Calculated properties

Formula; Space group; System; Functional; First-shell N bond distance (max.) [Å]; Mean transverse strain ε_trans [%]
Al2TaNbN4O2; P1; -1.6% uniaxial deformation along [100]; DFT (PBE); 1.973; 0.429